With r²SCAN, we obtain for intermetallic InSn (P-6m2) a resistivity times mean free path, ρλ (in the basal plane) of 7.076 10⁻¹⁶ Ω m² and a resistivity times mean free path, ρλ (along c) of 7.082 10⁻¹⁶ Ω m².
Calculations on Y10PN (P2/m) (+2% biaxial strain in the (001) plane) with GGA-PBEsol (remark: without LO-TO splitting) yield a highest zone-center phonon frequency of 379 cm⁻¹.
Calculations on RbIBr2 (R-3m) with RPA@r2SCAN yield a formation energy of -1.20 eV per atom.
With r2SCAN+D3(BJ), we obtain for ZnSbSe2S (P-1) a mean electron effective mass of 0.14 electron masses.
Calculations on beryllium gallium aluminum telluride (BeGaAlTe4) (I-4) with HSE yield a lowest optical phonon at the zone centre (negative if imaginary) of 72.50 cm⁻¹.
Calculations on magnesium cadmium zinc selenide (Mg2CdZnSe4) (P-4m2) with r²SCAN yield a mean electron effective mass of 0.17 electron masses.
With r²SCAN, we obtain for intermetallic CaMg2Pt3 (P4/mmm) (lattice fixed to that of CaMg2Au3) (remark: without LO-TO splitting) a highest zone-center phonon frequency of 255 cm⁻¹.
With r²SCAN, we obtain for ZnHg3S4 (Amm2) a density of 6.804 g/cm³, a mean distance to the nearest neighbour of 2.452 Å, a lattice constant a of 4.073 Å, a lattice constant b of 8.197 Å, a lattice constant c of 11.63 Å and a mean distance from the S site to its 4 nearest neighbours of 2.511 Å.